Simulation summary

the junction between LaY0.25Al0.75O3 and KNbO3 on a (001) SrTiO3 substrate was studied in a dielectric-dependent hybrid with spin–orbit coupling (remark: this method failed a lab check: barrier for electrons), where its conduction band offset of KNbO3 with respect to LaY0.25Al0.75O3 equals -3.413 eV.